Computed values

We ran r2SCAN with semicore states on an O atom (bonded to 2 In, 1 Ga and 1 Zn at 1.88 to 2.51 Å) in amorphous InGaZnO4 (cooled at 3 K/ps) (defect-free, quenched sample 5) (remark: such values missed their lab check; a learned potential made the glass) and found that its ¹⁷O NMR quadrupolar coupling parameter C_Q is -2.17 MHz.